First-principles data

r²SCAN+rVV10 predicts that triclinic Cs<sub>2</sub>Sn<sub>4</sub>Se<sub>9</sub> (P1, triclinic) has a net magnetic moment μ of 0.00 μB per atom.